* VSnS2Se2 (space group P-3m1): r2SCAN+D3(BJ) net magnetic moment 0.17 μB/atom
* TbRu2B2 (space group I4/mmm): hybrid DFT (HSE06) net magnetic moment 1.22 μB/atom
* nickel metavanadate (space group C2/m): DFT (r2SCAN) (remark: doubtful: it relaxed to a cell whose proportions differ from the given one's by over 8%) net magnetic moment 0.22 μB/atom
* Fe3Cu3Sb2As (space group P-6): optB88-vdW (remark: not the ground state) net magnetic moment 0.86 μB/atom
* hcp Co (space group P63/mmc), +1% uniaxial strain along [1-100]: mBEEF net magnetic moment 1.71 μB/atom; vs observed: unstrained Co (P63/mmc): saturation moment per atom 1.7 μB (0 K)
* Sc2CrN3 (space group I4/mmm), in the Sc2TiN3 lattice: DFT (PBEsol) net magnetic moment 0.45 μB/atom
* Mn2C (space group I4/mcm): DFT (r2SCAN) net magnetic moment 1.68 μB/atom
* LiLu2RuO6 (space group P2_1/c): SOGGA net magnetic moment 0.30 μB/atom
* trimanganese silicide (space group Pm-3n), in the Mo3Si lattice: DFT (r2SCAN) net magnetic moment 2.75 μB/atom
* Co2GeS4 (space group I-42m): PBEsol+SOC net magnetic moment 0.00 μB/atom
* WVS3Se (space group P3m1), +1.5% equibiaxial strain in (0001): rVV10 net magnetic moment 0.14 μB/atom
* KTiF2Cl2 (space group P4/mmm): BLYP net magnetic moment 0.17 μB/atom
* RbCrF6 (space group R-3), -3.6% biaxial strain in the (0001) plane: LDA+U net magnetic moment 0.12 μB/atom
* CoPd5 (space group Cmmm): DFT (PBEsol) net magnetic moment 0.61 μB/atom
* manganese distannide (space group I4/mcm): mBEEF net magnetic moment 1.07 μB/atom
* cubic manganese hexafluorozirconate, -0.5% equibiaxial strain in (001): DFT (PBEsol) net magnetic moment 0.62 μB/atom